compound  system  method  effective coordination number of O  mean bond length of O [Å]
polar orthorhombic (Pca21) Hf0.5Zr0.5O2 with Y on 6.25% of the cation sites and compensating vacancies on 1.56% of the O sites  clamped to the polar phase's (001) plane at +1% biaxial strain, in its own lowest orientation, one quasi-random Hf15Zr15Y2O63 cell  r2SCAN+rVV10  3.4  2.143